First-principles data

* *CH3C(O)CC(CH3)O → *CH3C(O)CC(CH2)O + *H over Ir(211): optB88-vdW//rev-vdW-DF2 (remark: the same calculation in rev-vdW-DF2 missed its lab check; the barrier may be too low, as DFT didn't follow the whole path) activation energy from the adsorbed reactant 0.89 eV
* elementary step AlHI2* → AlHI* + I* at the Al/Co-terminated (110) surface of CoAl: optB88-vdW//rev-vdW-DF2 (remark: the same calculation in rev-vdW-DF2 missed its lab check; an adsorbate has partly split; the barrier may be too low, as DFT didn't follow the whole path) activation energy from the adsorbed reactant 0.15 eV
* formation of surface-bound methylcyclopentadienyl and SiCl3 from adsorbed cyclo[C(CH3)(SiCl3)CHCHCHCH] on the Si termination of PtSi(011) (lattice constants b < a < c): rev-vdW-DF2 (remark: this method missed its lab check; further bonds break past the saddle) activation energy from the adsorbed reactant 2.00 eV, apparent activation energy relative to the gas-phase reactant 0.17 eV
* reaction Al(Me-amd)(CH3)2* → Al(CH3)2* + Me-amd* on Al-terminated RuAl(100), Me-amd: N,N'-dimethylacetamidinate: rev-vdW-DF2 (remark: this method missed its lab check) activation energy from the adsorbed reactant 0.80 eV, apparent activation energy relative to the gas-phase reactant -1.08 eV
* reaction Ru(EtCp)(dmpd)* → Ru(EtCp)* + dmpd* on Ru(0001), dmpd: 2,4-dimethylpentadienyl: r²SCAN+rVV10//rev-vdW-DF2 (remark: the same calculation in rev-vdW-DF2 missed its lab check; an adsorbed state has a lower form, perhaps behind a barrier; only an estimate, as no saddle converged) activation energy from the adsorbed reactant 0.83 eV
* the reaction AlH2I* → AlH2* + I* on Cu(111): rev-vdW-DF2 (remark: this method missed its lab check) activation energy from the adsorbed reactant 0.06 eV, apparent activation energy relative to the gas-phase reactant -1.91 eV
* the reaction SiF3N(CH3)2* → N(CH3)2* + SiF3* on Si-terminated tetragonal MoSi2(112): r²SCAN+rVV10//rev-vdW-DF2 (remark: the same calculation in rev-vdW-DF2 missed its lab check) activation energy from the adsorbed reactant 0.70 eV, apparent activation energy relative to the gas-phase reactant -0.27 eV
* MoCl5* → MoCl4* + Cl* on Mo(110) precovered with 5.3 H/nm², slab area 1.12 × 10⁻¹⁴ cm² per cell: optB88-vdW//rev-vdW-DF2 (remark: the same calculation in rev-vdW-DF2 missed its lab check on clean surfaces' barriers; it may split as it lands; further bonds break past the saddle; the top lies below the separated reactants or products) activation energy from the adsorbed reactant -0.01 eV